rev-vdW-DF2 gives a bilayer of BiTeI (Te-Bi-I from the bottom) midway between AbC AbC and AbC BcA stacking (bottom-up stacking notation, uppercase anions) (remark: not checked against measurements; sensitive to the choice of valence shells) a ΔE relative to AbC AbC stacking of 26.89 meV per unit cell and an interlayer separation measured between the facing planes of atoms of 3.358 Å.
optB86b-vdW gives PtS2 with a parallel MgCl2 layer on top displaced halfway from AbC AbC to AbC BcA registry (anion positions in capital letters, lowest plane first, strained to remove the lattice mismatch) (remark: not checked against measurements) a ΔE relative to AbC AbC stacking of 13.52 meV per unit cell, an interlayer separation measured between the facing planes of atoms of 3.178 Å and an electrostatic potential jump from the vacuum below to the vacuum above of 164.2 mV.
LDA gives a parallel bilayer of CdI2-type CaCl2 in AbC CaB stacking (sites lettered from the bottom, anions in capitals) (remark: not checked against measurements) a ΔE relative to AbC AbC stacking of 46.72 meV per unit cell and an interlayer separation measured between the facing planes of atoms of 3.539 Å.
optB86b-vdW predicts that a bilayer of PtSSe (Se-Pt-S from the bottom) on PtSSe (S-Pt-Se from the bottom) in AbC CaB stacking (bottom-up stacking notation, uppercase anions) (remark: not checked against measurements; sensitive to the choice of valence shells) has a ΔE relative to AbC AbC stacking of 93.59 meV per unit cell and an interlayer separation measured between the facing planes of atoms of 3.734 Å.
optB86b-vdW gives the HfSSe-on-HfSe2 bilayer, AbC BcA stacked, with the HfSSe layer ordered Se-Hf-S upward (anion positions in capital letters, lowest plane first, strained to remove the lattice mismatch) (remark: not checked against measurements; sensitive to the choice of valence shells) a ΔE relative to AbC AbC stacking of 30.00 meV per unit cell and an interlayer separation measured between the facing planes of atoms of 3.197 Å.
rev-vdW-DF2 gives the ZrSSe-on-SnS2 bilayer, AbC BcA stacked, with the ZrSSe layer ordered S-Zr-Se upward (anion positions in capital letters, lowest plane first, strained to remove the lattice mismatch) (remark: not checked against measurements; sensitive to the choice of valence shells) a ΔE relative to AbC AbC stacking of 20.70 meV per unit cell and an interlayer separation measured between the facing planes of atoms of 3.029 Å.
r2SCAN+rVV10 gives HfS2 with a parallel MgCl2 layer on top displaced halfway from AbC AbC to AbC BcA registry (anion positions in capital letters, lowest plane first, strained to remove the lattice mismatch) (remark: not checked against measurements) a ΔE relative to AbC AbC stacking of 13.88 meV per unit cell, an interlayer separation measured between the facing planes of atoms of 3.218 Å and an electrostatic potential jump from the vacuum below to the vacuum above of 77.0 mV.
r2SCAN+rVV10 predicts that an upper-layer-shifted SnSSe/PtSe2 bilayer, 1/6 of the long diagonal from AbC CaB, with SnSSe on top ordered S-Sn-Se from the bottom (sites lettered from the bottom, anions upper-case, strained to a shared lattice, AbC AbC at 1/3) (remark: not checked against measurements) has a ΔE relative to AbC AbC stacking of 60.97 meV per unit cell, an interlayer separation measured between the facing planes of atoms of 3.488 Å and an electrostatic potential jump from the vacuum below to the vacuum above of 347.6 mV.